| formula | space group | case | theory | result |
|---|---|---|---|---|
| AlO₄N | P2₁/c | - | r²SCAN+rVV10 | D_calc 2.58 g/cm³; formation energy with respect to competing phases -1 meV atom⁻¹; cohesive energy Ec 4.85 eV atom⁻¹ |
| Ga₃NiCo₂ | P3̄m1 | (112̄0) facet | DFT (r2SCAN) | WF 4.77 eV |
| W₃SiN₆ | P3̄1m | - | DFT (r2SCAN) | atomic volume 11.0 Å^3/atom |
| Ga₂ZnS₄ | Fd3̄m | - | DFT (r2SCAN) | static dielectric constant ε0 14.0 |
| GaFe₂YC | Cmcm | - | DFT (r2SCAN) | shear modulus 56 GPa; E 147 GPa |
| ordered GeSe₀.₅S₀.₅ | Pm | - | r²SCAN+rVV10 | net magnetization 0.00 μ_B/atom |
| Al₁₃Mn₂ | P1̄ | - | r²SCAN+DMFT at 600 K with a fixed double counting, paramagnetic | charge gap of the paramagnetic DMFT solution 0.0 eV; DFT+DMFT mass enhancement factor 1.22; Sommerfeld parameter γ per f.u. in dynamical mean-field theory (DMFT) 17.5 mJ/(mol K²); max. local √⟨m_z²⟩ (DMFT) 1.93 Bohr magnetons; maximum persistent local magnetic moment along one axis in the paramagnetic state (DMFT) 0.36 Bohr magnetons |
| AuPtDy | P6̄2m | (101̄0) facet | DFT (r2SCAN) | surface energy per unit area 1.35 J/m² |
| MnCu₃NaTeO₆ | C2 | - | r²SCAN+U | largest site-resolved magnetic moment 4.26 Bohr magnetons; magnetisation μ0M 0.00 T; energy of the lowest non-ferromagnetic order relative to the ferromagnetic state -2 meV per magnetic atom |
| CuYOSe | P4/nmm | - | DFT (r2SCAN) | net magnetization 0.00 μ_B/atom |
| Pb2S | P-3 | - | r²SCAN+rVV10 | atomic volume 28.2 Å^3/atom |
| FeBSe₃ | C2/m | - | r²SCAN+rVV10 | D_calc 5.53 g/cm³; formation energy with respect to competing phases 71 meV atom⁻¹; cohesive energy Ec 4.09 eV atom⁻¹; N(EF) 0.17 per eV per atom |